Calculated properties

In2SeSn in I-42d, #122 was studied in r2SCAN + spin-orbit coupling (remark: The undoped crystal's own electrons and holes change the coefficient by 10 μV/K or more up to 10¹⁹ per cm³ at 300 K, up to 10²⁰ at 600 K and up to 10²⁰ at 900 K, and the second set's often at heavier doping and lower temperature too. Those values, of which some even have their sign reversed, hang on the gap, and on giving electrons and holes the same relaxation time. r2SCAN can close a real gap), where its thermopower of the undoped material at 300 K assuming DOS-proportional scattering equals -47 μV K⁻¹, its thermopower of the undoped material at 600 K assuming DOS-proportional scattering equals -28 μV K⁻¹ and its thermopower of the undoped material at 900 K assuming DOS-proportional scattering equals -21 μV K⁻¹.
dirubidium trisulfide in Cmc2_1, #36 (at T = 300 K) was studied in r2SCAN+rVV10, where its lattice contribution to the thermal conductivity equals 0.88 W/mK, its isotope-pure lattice thermal conductivity (LTC) equals 0.88 W/mK, its lattice thermal conductivity at a crystallite size of 100 nm equals 0.72 W/mK, its lattice thermal diffusivity equals 0.67 mm²/s, its ρc_v equals 1.31 MJ/(m³ K) and its heat-capacity-weighted anharmonic linewidth-to-frequency ratio in percent equals 5.1.